Calculated properties

HSE06 predicts that MgZnPo2 (space group P-4m2, No. 115) has a calculated band gap of 1.05 eV.

PBE predicts that Na2La2Ti3O10 (space group I4/mmm) has a formation energy of -3.00 eV/atom.

r2SCAN predicts that La2Pd2Pb (space group P4/mbm, No. 127) has a calculated band gap of 0.00 eV.

r2SCAN+U gives CoTeCl5F (space group P1, No. 1) a density of 3.04 g/cm³ and an energy above competing phases of 74 meV/atom.